Calculated properties

Task: estimate the HSE06+SOC result for p-type transport in lithium ammonium monofluorophosphate (P21/c, monoclinic) (remark: The holes are so heavy that they may hop rather than move in bands, which the calculation assumes).
Answer: Seebeck coefficient at 900 K (doping 1e+18 per cm³) 888 μV/K, Seebeck coefficient at 900 K (doping 1e+19 per cm³) 690 μV/K, Seebeck coefficient at 900 K (doping 1e+20 per cm³) 492 μV/K and Seebeck coefficient at 900 K (doping 1e+21 per cm³) 292 μV/K

Task: estimate the r2SCAN+U result for ZnCrP2O7 (P-1, triclinic) (remark: without LO-TO splitting).
Answer: highest zone-center phonon 1177 cm⁻¹

Q: What does DFT (r2SCAN) give for Ba3BN3 (P4/mmm, tetragonal) (remark: has imaginary modes; without LO-TO splitting)?
A: The highest zone-center phonon is 1665 cm⁻¹.

Task: estimate the r2SCAN+rVV10 result for cesium antimony bromide (P-3m1, trigonal).
Answer: energy above hull 0.0 meV/atom, cohesive energy 2.87 eV/atom, density 4.41 g/cm³ and formation energy with spin-orbit coupling -1.342 eV/atom

Q: What does r2SCAN and r2SCAN+rVV10 give for AgInAl4Se8 (C2, monoclinic)?
A: The highest polar longitudinal frequency is 419 cm-1.

Task: estimate the r2SCAN and r2SCAN+rVV10 result for Cs2PdAs2 (Cmcm).
Answer: highest polar longitudinal frequency 288 cm-1

Q: What does r2SCAN+SOC give for holes in La2Ta2O7F2 (C2/m)?
A: The highest power factor over relaxation time (300 K) is 13 ×10¹⁰ W/(m K² s), the highest power factor over relaxation time (600 K) is 17 ×10¹⁰ W/(m K² s) and the highest power factor over relaxation time (900 K) is 22 ×10¹⁰ W/(m K² s).

Task: estimate the DFT (r2SCAN) result for aluminum tantalate (I41/a, tetragonal) (absolute temperature 600 K).
Answer: cubic forces at classical thermal displacements percent of harmonic 16, four phonon percent of heat carrying phonons scattering 5 and tunnelling percent of conductivity 17

Q: What does DFT-PBEsol give for FeCuSb (P4/nmm, tetragonal)?
A: The current weighted mean free path at 300 K is 9.5 nm and the currents spin polarisation towards the majority is 73 %.

Task: estimate the r2SCAN+rVV10 result for Sr2MgSb2 (Cmc21, orthorhombic).
Answer: mean on site force constant (Sr) 62 N/m, mean on site force constant (Mg) 70 N/m and mean on site force constant (Sb) 83 N/m

Q: What does r2SCAN+rVV10 give for BaCuScTe2Se (Cmcm, orthorhombic)?
A: The isochoric specific heat at 298 K is 0.250 J/(g K).

Task: estimate the DFT (r2SCAN) result for Ba3SbP (P21/c, monoclinic).
Answer: rms displacement along one axis (P, 0 K) 6.0 pm, rms displacement along one axis (P, 300 K) 12.5 pm, rms displacement along one axis (Sb, 0 K) 4.3 pm, rms displacement along one axis (Sb, 300 K) 12.0 pm, rms displacement along one axis (Ba, 0 K) 4.4 pm and rms displacement along one axis (Ba, 300 K) 12.7 pm